Computed values

At the PBE level, the (0 0 1) face of B1 gadolinium nitride (19.9 Å slab) shows a max. atomic spin moment ms of 6.806 μB.